{"compound": "NH₂/OH/NH-terminated a-Si₂N₂O (1.7, 3.4 and 3.4 groups/nm², respectively)", "system": "etch step (*NH)2(*O)Si(OH) + HF(g) + NH3(g) → (*NH)(*O)SiF(OH) + *NH2 + NH3(g) (HF breaking the Si-N back bond, with NH3 as the proton's relay), attack on the 1.73 Å bond of the Si with pre-reaction bonds to O (1.62, 1.66 Å) and N (1.70, 1.73 Å), in a cell of 1.18 nm²", "method": "HSE06-D3(BJ)//r²SCAN+rVV10", "remark": "r2SCAN+rVV10 missed its lab check on barriers; a higher saddle may lie on the way; a proton is already shared or passed in the adsorbed state; its edge-sharing tetrahedra may be unusually reactive; one patch of a glass that a learned potential made; one site of one small amorphous model; the surface is metastable, as it has a lower form", "activation barrier (from the adsorbed state) [eV]": 1.21}
{"compound": "tetragonal RuO₂ (ruthenium oxide)", "space_group": "P4₂/mnm, tetragonal", "system": "bound Cl–vacancy pair, with the vacancy on the O site,", "method": "r2SCAN meta-GGA", "remark": "not checked against measurements; run without spin, though r2SCAN would give the crystal moments", "log10 of the vacancies per host atom needed to trap half of the Cl (100 °C)": -86.4, "log10 of the vacancies per host atom needed to trap half of the Cl (400 °C)": -47.8, "log10 of the vacancies per host atom needed to trap half of the Cl (800 °C)": -29.9}
{"compound": "amorphous Si₃N₄ slab bearing 4.3 NH₂ and 4.3 NH per square nanometer of surface", "system": "etch step (*N)Si(OH)3 + H2O(g) → *NH + Si(OH)4(g) (H2O breaking the last Si-N back bond, with a neighbouring group of the surface as the proton's relay; once the site has reacted with 2 H2O), Si center with bond distances of 1.62, 1.64 and 1.64 Å to O and 1.75 Å to N before reaction, 1.75 Å bond cleaved, 1.16 nm² simulation cell", "method": "HSE06-D3(BJ)//r²SCAN+rVV10", "remark": "not checked against measurements; one patch of a glass that a learned potential made; one site of one small amorphous model; the surface is metastable, as it has a lower form", "adsorption energy before reaction (negative if bound) [eV]": -0.58}
{"compound": "the reaction Ru(acac)2(CO)2* → Ru(acac)2(CO)* + CO* on Ru(10-15) precovered with 8.9 H per nm²", "system": "1.69 nm² cell, acac: acetylacetonate", "method": "harmonic transition-state theory on r²SCAN+rVV10//rev-vdW-DF2", "remark": "the same calculation in rev-vdW-DF2 missed its lab check on clean surfaces' barriers; may be too fast, as any rise to the separated fragments isn't counted", "log10 of the forward rate constant in s⁻¹ (200 °C)": 12.4, "log10 of the forward rate constant in s⁻¹ (300 °C)": 12.5, "log10 of the forward rate constant in s⁻¹ (400 °C)": 12.6}
{"compound": "the reaction AlH3Cl* → AlH2Cl* + H* on Al/Cu-terminated η2-CuAl(001) (axes b < c < a)", "method": "rev-vdW-DF2", "remark": "this method puts whole depositions too far uphill", "reaction energy (each species adsorbed separately) [eV]": 0.25}
{"compound": "Ge(111), with one H on each top Ge atom", "system": "etch step (*Ge)3GeH + Cl2(g) → (*Ge)2GeHCl + *GeCl (Cl2 breaking the Ge-Ge back bond), 1.25 nm² cell", "method": "HSE06-D3(BJ)//r²SCAN+rVV10", "remark": "its k-points omit Γ, so the gap may be too wide", "theoretical gap of the thin slab with its surface states (before the step) [eV]": 1.82, "highest occupied level of the slab (before the step, relative to vacuum) [eV]": -4.86, "lowest unoccupied level of the slab (before the step, relative to vacuum) [eV]": -3.04}
{"compound": "amorphous Ga2O3", "system": "O atom (bonded to 2 Ga; to 3 Ga without the defect; 2.84 Å from the defect) at an O vacancy (charge 0; the missing O was bonded to 3 Ga; nearest metals Ga at 1.4 Å, Ga at 1.7 Å, Ga at 2.3 Å, Ga at 3.3 Å and Ga at 3.4 Å)", "method": "HSE06 on r²SCAN geometries", "remark": "such values missed their lab check; a learned potential made the glass; includes a lasting rearrangement of the glass", "quadrupole coupling C_Q of ¹⁷O [MHz]": 6.02}
{"compound": "missing nitrogen atom with 2 added fluorine atoms near the interface of Si₃N₄ with the polar faces of Al₀.₂₅Ga₀.₇₅N", "system": "1.4 Å from interface 1 on the Al₀.₂₅Ga₀.₇₅N side, metal-face Al₀.₂₅Ga₀.₇₅N(0001) in contact with Si₃N₄", "method": "HSE06 hybrid DFT", "remark": "one site in one model; this method missed its lab check", "isotropic Ga-69 hyperfine coupling of the atom with the most spin (charge state 0) [MHz]": 1771.3}
{"compound": "Si₂Cl₆ adsorbate on the Si-terminated (011) surface of PtSi (axis setting b < a < c) precovered with 17.7 Pt atoms per nm²", "system": "surface cell area 1.58 nm²", "method": "RPBE//rev-vdW-DF2", "remark": "the same calculation in rev-vdW-DF2 missed its lab check on clean surfaces; it binds differently on the clean surface", "change in adsorption energy from the clean surface (positive if weaker) [eV]": 0.23}
{"compound": "zinc-blende CdTe", "space_group": "F-43m", "system": "As on Te's site next to interstitial H, charge 0, atom: Cd with 1 As at 2.62 Å and 3 Te at 2.86 to 2.87 Å, 2.6 Å from the defect", "method": "r²SCAN ΔSCF", "remark": "such values missed their lab check, which had only other elements", "core-level Cd 3d binding-energy shift (relative to the perfect crystal) [eV]": -0.19, "initial-state part of the Cd 3d shift (relative to the perfect crystal) [eV]": -0.17, "final-state (screening) part of the Cd 3d shift (relative to the perfect crystal) [eV]": -0.02}
{"compound": "the reaction Si2Cl6* → SiCl2SiCl3* + Cl* on Si-terminated NbSi2(10-12) precovered with 5.2 Br per nm²", "system": "1.53 nm² cell", "method": "harmonic transition-state theory on optB88-vdW//rev-vdW-DF2", "remark": "the same calculation in rev-vdW-DF2 missed its lab check on clean surfaces' barriers; the surface itself rearranges; DFT didn't follow the whole path; may be too fast, as any rise to the separated fragments isn't counted", "log10 of the forward rate constant in s⁻¹ (200 °C)": 1.8, "log10 of the forward rate constant in s⁻¹ (300 °C)": 3.5, "log10 of the forward rate constant in s⁻¹ (400 °C)": 4.8}
{"compound": "zircon-type ZrSiO₄", "system": "Co_Si defect", "method": "r2SCAN meta-GGA", "remark": "this charge state isn't settled", "distance from the Co atom to its nearest neighbour, O (charge -1) [Å]": 1.80, "displacement of the Co atom from the lattice site (charge -1) [Å]": 0.00, "distance from the Co atom to its nearest neighbour, O (charge -2) [Å]": 1.85, "displacement of the Co atom from the lattice site (charge -2) [Å]": 0.00}
{"compound": "Ge-H bond cleavage of cluster Ge(GeH₃)₃-H (Ge model) by H2O(aq) helped by NH₃", "system": "3 additional explicit water molecules, 1 M etchant, direct pathway without adduct formation", "method": "LC-ωPBE-D3(BJ)/SMD//B3LYP-D4", "remark": "this method missed its lab check; the change with temperature is unreliable; ωB97M-V's barriers for Ge and SiGe are far above those from measured etch rates", "log10 of the Eyring rate per bond in s⁻¹ (80 °C, 1 mol/L of etchant)": -10.4}
{"compound": "GaP (gallium monophosphide)", "system": "Zn_Ga-N_P associate, charge state -1, C_3v symmetry", "method": "PBEsol at r²SCAN's lattice", "mean distance from N to 3 Ga neighbours (for the defect's N, 64-site cell, one k-point) [Å]": 2.014}
{"compound": "clean (111) surface of platinum", "system": "Cl atom (in AlCl2; bonded to Al, and to Pt of the surface) of the adsorbed product of the step AlCl3 → AlCl2* + Cl*, surface coverage 0.94 nm⁻²", "method": "RPBE ΔSCF on r²SCAN+rVV10 geometries", "remark": "its lab check passed, but had no case like this; the program warned about the relaxation's electronic state; the product may have lower forms", "core-level Cl 2p3/2 binding energy (from the Fermi level, calibrated to one measured line) [eV]": 198.15}
{"compound": "triclinic ordered GeSe₀.₇₅S₀.₂₅", "space_group": "P1̄, triclinic", "system": "Sb_Se defect, alloy with ordered site occupancy, 2i crystallographic site with 3 adjacent germanium atoms, 2.57 Å away on average", "method": "r²SCAN+rVV10", "distance from the Sb atom to its nearest neighbour, Ge (charge 0) [Å]": 2.71, "displacement of the Sb atom from the lattice site (charge 0) [Å]": 0.15, "distance from the Sb atom to its nearest neighbour, Ge (charge -1) [Å]": 2.69, "displacement of the Sb atom from the lattice site (charge -1) [Å]": 0.16}
{"compound": "bare α-Al2O3(0001)", "system": "reaction SiH2Cl2 → SiH2Cl* + Cl* (dissociative adsorption), 1.37 nm² supercell", "method": "r²SCAN+rVV10", "remark": "this method missed its lab check on barriers", "activation barrier (from the adsorbed state) [eV]": 0.22, "transition-state energy (relative to the separated reactants) [eV]": -0.73, "reverse barrier [eV]": 1.19}
{"compound": "GaAs(110) surface without adsorbates", "system": "reaction Ti(NMe2)4 → Ti(NMe2)3* + NMe2* (dissociative adsorption), 1.35 nm² surface cell", "method": "r²SCAN+rVV10", "remark": "the saddle covers only a later part of the step; the saddle may be that of another motion", "Bader charge of the reacting Ga atom at the transition state [e]": 1.01, "Bader charge of the reacting As atom at the transition state [e]": -0.94, "Bader charge of the reacting Ti atom at the transition state [e]": 1.98, "Bader charge of the reacting N atom at the transition state [e]": -1.21}
{"compound": "4H-carborundum", "space_group": "P6₃mc, hexagonal", "system": "Oᵢ-P_C associate, 4H polytype, charge 0, spin 1/2, on the quasi-cubic site of C, about C1 symmetry, nucleus: O with 1 P at 1.56 Å and 1 Si at 1.62 Å, part of the defect, 1.62 Å from the atom with the most spin", "method": "r²SCAN on HSE06 geometries", "remark": "this charge is never the stable one; probably depends on the cell's size; sensitive to the k-mesh; in a test radical the isotropic part was over 25% off the all-electron value", "isotropic ¹⁷O hyperfine coupling a [MHz]": -48.3, "axial ¹⁷O hyperfine coupling b (A∥ = a + 2b) [MHz]": -1.21}
{"compound": "SiO₂(101) (α-cristobalite, single SiOH: 4.9 nm⁻²)", "system": "In atom (in C4H10InO3; bonded to O and C, and to 2 O of the surface) of the adsorbed product of the step O-InEt2* + O3 → O-InEt(OOOEt)* (earlier: InEt3 binds at O-H and loses Et as C2H6), surface coverage 0.61 nm⁻²", "method": "r²SCAN on r²SCAN+rVV10 geometries", "remark": "the product may have lower forms", "Bader charge of In (ground state) [e]": 1.62, "Bader charge of In (with the core hole, counting its charge) [e]": 2.04, "adsorbate's gain of Bader electrons with the core hole (which overstates the charge transfer)": 0.19}
{"compound": "AlN(0001), with three F for every four top Al atoms", "system": "surface Al atom (bonded to F and 3 N; 1.7 Å below the adsorbate-free surface's top heavy atom; one of 3 alike) beside intact adsorbed AlMe3, coverage 1.00 per nm²", "method": "r²SCAN ΔSCF on r²SCAN+rVV10 geometries", "remark": "its lab check passed, but had no case like this; the slab has an unscreened polarization field; the slab's own field lowers the top's lines by roughly 0.55 eV against the substrate's; its calibration, in a metal, may not carry over; a bond of the surface opens", "core-level Al 2p3/2 binding energy (from the vacuum level of the adsorbate-free surface, calibrated to one measured line) [eV]": 79.73}
{"compound": "ordered Hf₀.₅Zr₀.₅O₂", "space_group": "P1̄, triclinic", "system": "Co_Hf defect, alloy with an ordered atomic arrangement", "method": "r²SCAN with HSE06 band edges", "remark": "less sure for a partly filled d or f shell; a charge may not be stable; the carriers may be the host's own; the host's gap may be too narrow; this method missed its lab check", "transition level above valence band (-2/-3) [eV]": 5.22, "transition level below conduction band (-2/-3) [eV]": 0.15}
{"compound": "hydroxyl-covered monoclinic HfO₂(001) with a bridging OH density of 7.6 × 10¹⁴ cm⁻²", "system": "surface O atom (bonded to H and 2 Hf; donating an H bond to O; 0.3 Å below the adsorbate-free surface's top heavy atom) beside the adsorbed product of the step O-H* + (O)2HfCl2* → (O)3HfCl* + HCl (earlier: HfCl4 binds at O-H and loses Cl as HCl, then the grafted group loses Cl as HCl to another O-H), surface coverage 0.95 nm⁻²", "method": "r²SCAN+rVV10", "remark": "the product may have lower forms", "bond length O-H [Å]": 1.00, "shortest bond length O-Hf [Å]": 2.10, "longest bond length O-Hf [Å]": 2.15, "hydrogen-bond length from H to its acceptor (donated to O) [Å]": 1.61}
{"compound": "triply Si-backbonded Si dangling-bond defect with additional Cl close to where Si₂N₂O meets the (001) face of silicon", "system": "distance from interface 2 into the Si: 1.0 Å", "method": "HSE06 hybrid DFT", "remark": "one site in one model; the site was built around H, so may be tight; a lower structure may be missing; not checked against measurements", "binding energy (positive if bound) relative to a free Cl atom (charge 0 before and after) [eV]": 2.57, "binding energy (positive if bound) relative to a free Cl atom (Fermi level at the VBM of Si) [eV]": 2.57, "binding energy (positive if bound) relative to a free Cl atom (Fermi level at mid-gap of Si) [eV]": 2.57, "binding energy (positive if bound) relative to a free Cl atom (Fermi level at the CBM of Si) [eV]": 2.37}
{"compound": "Ta4N5", "space_group": "I4/m", "system": "dissolved Na, rich limits set by the pure elements or spontaneous vacancies, ignoring other compounds", "method": "optB86b-vdW on r²SCAN geometries", "remark": "not checked against measurements; this route is in doubt", "equilibrium activation energy of diffusion as an interstitial, from its most stable site (Ta-rich) [eV]": 5.64, "equilibrium activation energy of diffusion as an interstitial, from its most stable site (N-rich) [eV]": 6.59}
{"compound": "Al3Ni", "space_group": "Pnma", "system": "interstitial C next to a vacancy of Ni", "method": "RPBE + defect scattering theory", "remark": "not checked against measurements; a host atom left its site as it relaxed; another form has nearly the same energy", "residual resistivity in the dilute limit (averaged over directions) [μΩ cm per at.%]": 44.4}
{"compound": "amorphous gallium-zinc oxide (5:1 Ga:Zn)", "system": "Zn atom (bonded to 5 O; 3.09 Å from the defect) at interstitial H (charge +1; as a hydroxyl; nearest metals Ga at 2.5 Å, Ga at 2.5 Å, Ga at 2.8 Å, Zn at 3.1 Å and Zn at 3.3 Å)", "method": "LAK on r²SCAN geometries", "remark": "such values missed their lab check; a learned potential made the glass", "quadrupole coupling C_Q of ⁶⁷Zn [MHz]": 31.9}
{"compound": "Si (elemental silicon)", "system": "Alᵢ defect, charge state +2, 1 unpaired electron, free-carrier scattering neglected", "method": "HSE06 (partly with r²SCAN force constants) + T-matrix and Boltzmann transport", "remark": "the same calculation in r2SCAN missed its lab check on dopants that give free carriers; leaves out scattering by the defect's spin or reorientation", "lattice thermal conductivity at 300 K (1e17 defects/cm³) [W/(m K)]": 174, "lattice thermal conductivity at 300 K (1e18 defects/cm³) [W/(m K)]": 172, "lattice thermal conductivity at 300 K (1e19 defects/cm³) [W/(m K)]": 161, "lattice thermal conductivity at 300 K (1e20 defects/cm³) [W/(m K)]": 115, "lattice thermal conductivity at 300 K (1e21 defects/cm³) [W/(m K)]": 57.8}
{"compound": "silicon adatom on rhenium (0001)", "method": "r²SCAN+rVV10", "distance to the nearest Re atom (at its lowest site) [Å]": 2.43, "height above the clean surface's outermost atom (at its lowest site) [Å]": 1.84, "Bader charge (at its lowest site) [e]": 0.19, "magnitude of its Hirshfeld spin moment (at its lowest site) [μB]": 0.00, "energy in the hcp hollow less that in the fcc hollow [eV]": 0.221}
{"compound": "A-type lanthanum(III) oxide", "system": "V_La-Hf_La associate, charge -3, spin 1/2, about C1 symmetry, nucleus: La with 7 O at 2.32 to 2.76 Å, 3.86 Å from the atom with the most spin", "method": "r²SCAN on HSE06 geometries", "remark": "not fully relaxed; probably depends on the cell's size; the isotropic part lacks core polarization", "isotropic ¹³⁹La hyperfine coupling a [MHz]": 19.2, "axial ¹³⁹La hyperfine coupling b (A∥ = a + 2b) [MHz]": -0.40}
{"compound": "the reaction CH2* → CH* + H* on Al/Cu-terminated θ-CuAl2(101)", "method": "optB88-vdW//rev-vdW-DF2", "remark": "the same calculation in rev-vdW-DF2 missed its lab check", "activation barrier from the adsorbed reactant [eV]": 1.19}
{"compound": "Ta2Si", "space_group": "I4/mcm", "system": "free-standing 1.16 nm thick (110) film, 11 atomic layers, both faces Ta-terminated and cut 0.75 Å above the next Si layer, 300 K, current along [1-1-1]", "method": "RPBE on rescaled r²SCAN geometries", "remark": "not checked against measurements", "ballistic conductance per width (Fermi level shifted by -0.2 eV) [G₀/nm]": 8.16, "ballistic conductance per width (Fermi level shifted by -0.1 eV) [G₀/nm]": 9.50, "ballistic conductance per width (Fermi level shifted by +0.1 eV) [G₀/nm]": 7.48, "ballistic conductance per width (Fermi level shifted by +0.2 eV) [G₀/nm]": 7.71}